compound & case & method & remark & result \\
\hline
amorphous InGaZnO4 with a low mass density of 5.24 g cm⁻³ & O atom (neighbours Ga at 1.89 Å (which has 4 O), Ga at 1.94 Å (4 O), Zn at 2.03 Å (4 O), Zn at 2.10 Å (5 O)), no defects, quench #2 & r2SCAN ΔSCF & not checked against measurements; a learned potential made the glass & O 1s binding energy relative to the average for oxygen in the defect-free film 0.79 eV \\
α-cristobalite SiO2(101) with 4.9 F per nm² & etch step (*O)3SiF + ClF3(g) → (*O)2SiF2 + *OClF2 (ClF3 breaking the Si-O back bond), 1.63 nm² cell & transition-state theory on HSE06-D3(BJ)//r2SCAN+rVV10 with a ωB97M-V cluster correction & r2SCAN+rVV10 missed its lab check on barriers; a lower path may exist & log₁₀[r(1 Torr, 25 °C)/s⁻¹] for reaction from the gas phase (r per free site) -13.7; log₁₀[r(1 Torr, 250 °C)/s⁻¹] for reaction from the gas phase (r per free site) -7.6; log₁₀[r(1 Torr, 600 °C)/s⁻¹] for reaction from the gas phase (r per free site) -4.1; log₁₀ of the surface reaction rate constant k (s⁻¹) from the adsorbed state at 25 °C -5.9; log₁₀ of the surface reaction rate constant k (s⁻¹) from the adsorbed state at 250 °C 1.4 \\